First-principles data

Compound, Space group, Method, Result
GaV2Ge2, "Cmce, No. 64", r2SCAN, minimum vanadium–germanium bond distance d_min 2.45 Å; minimum vanadium–gallium bond distance d_min 2.58 Å
RuTiSrO6, "P2, No. 3", r2SCAN, minimum ruthenium–oxygen bond distance d_min 1.84 Å; minimum titanium–oxygen bond distance d_min 1.88 Å; minimum strontium–oxygen bond distance d_min 2.52 Å
Ni2ScP2, "I4/mmm, No. 139", r2SCAN, P–P nearest-neighbor distance 2.20 Å; minimum nickel–phosphorus bond distance d_min 2.22 Å; minimum scandium–phosphorus bond distance d_min 2.86 Å
Ga2Sr6N, "P21/c, No. 14", r2SCAN, minimum strontium–nitrogen bond distance d_min 2.57 Å; minimum strontium–gallium bond distance d_min 3.25 Å
PdHgRb2F6, "Fm-3m, No. 225", r2SCAN, minimum palladium–fluorine bond distance d_min 2.15 Å; minimum mercury–fluorine bond distance d_min 2.27 Å; minimum rubidium–fluorine bond distance d_min 3.13 Å
Ti4BaTe8, "R-3m, No. 166", r²SCAN+rVV10, minimum titanium–tellurium bond distance d_min 2.75 Å; minimum barium–tellurium bond distance d_min 3.39 Å
Ag2EuBaAs2, "P-3m1, No. 164", r²SCAN+rVV10, minimum silver–arsenic bond distance d_min 2.63 Å; minimum europium–silver bond distance d_min 3.24 Å; minimum barium–arsenic bond distance d_min 3.46 Å
Rh3MgY2Ge4, "P-4m2, No. 115", r2SCAN, minimum rhodium–germanium bond distance d_min 2.41 Å; minimum magnesium–germanium bond distance d_min 2.60 Å; minimum yttrium–germanium bond distance d_min 3.18 Å
C7H4FO5PZn2, "P21/c, No. 14", r²SCAN+rVV10, minimum hydrogen–carbon bond distance d_min 1.08 Å; minimum carbon–oxygen bond distance d_min 1.26 Å; C–C nearest-neighbor distance 1.39 Å; minimum phosphorus–oxygen bond distance d_min 1.51 Å; minimum zinc–oxygen bond distance d_min 1.92 Å; minimum zinc–fluorine bond distance d_min 2.00 Å
AgNi4La2Sb3, "P-4m2, No. 115", r2SCAN, minimum nickel–antimony bond distance d_min 2.49 Å; minimum nickel–silver bond distance d_min 2.54 Å; minimum lanthanum–nickel bond distance d_min 3.28 Å
TiNpCaO6, "P-31c, No. 163", r2SCAN, minimum titanium–oxygen bond distance d_min 1.97 Å; minimum neptunium–oxygen bond distance d_min 2.06 Å; minimum calcium–oxygen bond distance d_min 2.40 Å
Mo2N, R-3m, r2SCAN, minimum molybdenum–nitrogen bond distance d_min 2.15 Å
Ir4NiV5, "P4/mmm, No. 123", r2SCAN, minimum vanadium–nickel bond distance d_min 2.56 Å; minimum vanadium–iridium bond distance d_min 2.62 Å
vanadium dioxide, "Imm2, No. 44", r²SCAN+U, minimum vanadium–oxygen bond distance d_min 1.68 Å
AlMg4B10, "P6/mmm, No. 191", r2SCAN, B–B nearest-neighbor distance 1.76 Å; minimum aluminum–boron bond distance d_min 2.36 Å; minimum magnesium–boron bond distance d_min 2.47 Å
CsRbCdPb, P21/m, r2SCAN, minimum cadmium–lead bond distance d_min 2.85 Å; minimum rubidium–lead bond distance d_min 3.94 Å; minimum cesium–rubidium bond distance d_min 4.04 Å